First-principles data

| formula | space group | functional | remark | E_f [eV/atom] |
|---|---|---|---|---|
| AsBi2Sc4Te | Cmmm | PBEsol | - | -1.02 |
| Pb2S3Sn | Pmmn | PBEsol | - | -0.53 |
| BaBiCaO6P | R3 | MACE-MPA-0+D3(BJ) (machine-learned potential) | - | -2.32 |
| Al4GaInN4P2 | Cm | SevenNet-l3i5 (machine-learned potential) | - | -0.50 |
| AlIn4P4Sb | Imm2 | BLYP | - | -0.34 |
| KNaS | P4/nmm | HSE06 | - | -1.13 |
| Hf5InPt4 | C2/m | MACE-MPA-0 (machine-learned potential) | - | -0.81 |
| CdILiSe | R3m | HSE06 | - | -1.05 |
| Au2STe2 | C2/m | PBEsol | - | 0.04 |
| CuIrGeS4 | Imma | SOGGA | - | -0.50 |
| AlInSe2 | C2/m | r2SCAN | - | -0.78 |
| VRuPdAu | Pmmm | RPA@PBEsol | doubtful: it includes the strain energy of another functional's geometry | -0.08 |
| LiNa2SbSe4 | I-4 | PBEsol | doubtful: it relaxed to a cell whose proportions differ from the given one's by over 8% | -0.70 |
| HfRuTi2 | P4/mmm | r2SCAN | - | -0.37 |
| TiNiC | P-62m | r²SCAN+rVV10 | - | -0.48 |
| Cs2S2Te | Cmc2_1 | MS2 | doubtful: it includes the strain energy of another functional's geometry | -0.98 |